A (010) slab of GeSiAs2O (Cc) (film thickness 6.3 Å) was studied in AM05 (remark: doubtful: it includes the strain energy of another functional's geometry), where its γ_surf equals 0.13 J/m^2.
Within PET-MAD-S 1.6 (machine-learned potential), a (101) slab of GaNaSe2 (I4/mcm) (film thickness 7.4 Å) is found to have a γ_surf of 0.51 J/m^2.
A (100) slab of SbVTe4 (Pmn21) (film thickness 5.4 Å) was studied in PET-OMAD-S (machine-learned potential), where its γ_surf equals 0.27 J/m^2.
Within PET-MAD-S 1.6 (machine-learned potential), a (110) slab of B2 potassium iodide (film thickness 12.3 Å) is found to have a γ_surf of 0.16 J/m^2. In the lab, KI (Fm-3m) shows a surface energy of 0.139 J/m² ((001) face, extrapolated to 0 K, cleavage or contact angle).
Within MACE-MPA-0 (machine-learned potential), a (100) slab of NiPdSi2 (P21) (film thickness 9.1 Å) is found to have a γ_surf of 1.05 J/m^2.
Within r2SCAN meta-GGA, a (100) slab of InAg (C2/m) (film thickness 7.2 Å) is found to have a γ_surf of 0.60 J/m^2.
Within SevenNet-l3i5 (machine-learned potential), a (010) slab of NbZr2CN2 (Imm2) (film thickness 6.8 Å) is found to have a γ_surf of 1.40 J/m^2.
Within LAK, a (110) slab of cubic aluminum antimonide (film thickness 19.6 Å) (remark: doubtful: it includes the strain energy of another functional's geometry) is found to have a γ_surf of 0.68 J/m^2.
Within PET-OMat-S (machine-learned potential), a (100) slab of pyrite palladium diselenide (film thickness 6.2 Å) is found to have a γ_surf of 0.19 J/m^2.
A (11-20) slab of CdSnTe2 (R-3m) (film thickness 6.5 Å) was studied in WC (remark: doubtful: it includes the strain energy of another functional's geometry), where its γ_surf equals 0.53 J/m^2.
Within RPBE, a (11-20) slab of BiGaZnNi (P3m1) (film thickness 6.1 Å) (remark: doubtful: it includes the strain energy of another functional's geometry) is found to have a γ_surf of 0.50 J/m^2.
Within MACE-MPA-0 (machine-learned potential), the (0001) surface of LuAl3 (P63/mmc) (6.9 Å film) is found to have a γ_surf of 1.11 J/m^2.
Within SevenNet-l3i5 (machine-learned potential), a (001) slab of B1 barium selenide (film thickness 6.6 Å) is found to have a γ_surf of 0.24 J/m^2.
Within SevenNet-l3i5 (machine-learned potential), a (001) slab of orthorhombic perovskite strontium zirconium oxide (Pnma) (film thickness 5.8 Å) is found to have a γ_surf of 0.94 J/m^2.
A (110) slab of ZnMnS2 (P4/mmm) (film thickness 9.8 Å) was studied in DFT-LDA, where its γ_surf equals 0.55 J/m^2.
Within DFT-LDA, the (11-20) surface of InGa4P5 (R3m) (7.8 Å film) (remark: doubtful: it includes the strain energy of another functional's geometry) is found to have a γ_surf of 0.92 J/m^2.